1. Pt2PdMgN3F3 in Pm: GGA-PBE mean shortest distance from Pt to any other atom 1.949 Å, mean shortest distance from Pd to any other atom 1.862 Å